Compound & Space group & Case & Method & Remark & Result & experiment \\
\hline
SrMnOTe & Cmcm & - & r²SCAN & - & DOS near E$_{F}$ (about ±0.2 eV) 0.262 states/eV per atom; DOS spin polarization near E$_{F}$ -15.22 %; maximum atom-resolved spin moment 3.302 Bohr magnetons & - \\
Ni$_{2}$ZnPb & Fm-3m & - & GGA-PBE & - & DOS near E$_{F}$ (about ±0.2 eV) 0.540 states/eV per atom; mean carrier speed at the Fermi energy 5.988 10⁵ m/s & - \\
CaLa$_{2}$HfZn$_{4}$ & R-3m & uniaxially strained by -1% along [0001] & SCAN & - & DOS near E$_{F}$ (about ±0.2 eV) 0.914 states/eV per atom & - \\
GaAl & R-3m & +1.5% shear strain between [1-100] and [0001] & GGA-PBEsol & - & DOS near E$_{F}$ (about ±0.2 eV) 0.411 states/eV per atom; mean carrier speed at the Fermi energy 14.07 10⁵ m/s; strain energy per atom 0.106 meV/atom; shear stress τ 0.091 GPa & - \\
B2 IrAl & Pm-3m & -3% axial strain along [111] at fixed cross-section & GGA-PBE & doubtful & DOS near E$_{F}$ (about ±0.2 eV) 0.223 states/eV per atom & - \\
Ba$_{2}$CuSe$_{3}$ & P-6 & - & PW91 & - & DOS near E$_{F}$ (about ±0.2 eV) 0.910 states/eV per atom; DOS spin polarization near E$_{F}$ -11.27 %; maximum atom-resolved spin moment 0.163 Bohr magnetons & - \\
FePd & R-3m & - & vdW-DF-C09 & - & DOS near E$_{F}$ (about ±0.2 eV) 0.829 states/eV per atom; mean carrier speed at the Fermi energy 3.933 10⁵ m/s; DOS spin polarization near E$_{F}$ -67.83 %; maximum atom-resolved spin moment 2.881 Bohr magnetons & FePd (P4/mmm): ordered moment = 2.9 μB (for Fe, neutron diffraction) \\
YRe$_{2}$SiC & Cmcm & (001) biaxial strain, ε = -1% & GGA-PBE & - & DOS near E$_{F}$ (about ±0.2 eV) 0.450 states/eV per atom; strain energy per atom 3.402 meV/atom; ⟨σ$_{∥}$⟩ (tension positive) -3.410 GPa & - \\
GeSn$_{5}$ & P3m1 & uniaxially strained by -4.5% along [0001] & RPBE & - & DOS near E$_{F}$ (about ±0.2 eV) 0.103 states/eV per atom; strain energy per atom 15.38 meV/atom; axial stress under uniaxial loading (tensile positive) -2.938 GPa & - \\
Hg$_{3}$SeTe$_{2}$ & P-3m1 & in the unit cell of Cd$_{3}$SeTe$_{2}$ & GGA-PBEsol & - & DOS near E$_{F}$ (about ±0.2 eV) 0.512 states/eV per atom & - \\
Pd$_{2}$Ge & P6$_{3}$/mmc & at a pressure of 3 GPa & GGA-PBE & - & DOS near E$_{F}$ (about ±0.2 eV) 0.536 states/eV per atom & - \\
IrCoSi$_{2}$ & Pmn2$_{1}$ & in the unit cell of IrPtSi$_{2}$ & r²SCAN & - & DOS near E$_{F}$ (about ±0.2 eV) 0.756 states/eV per atom & - \\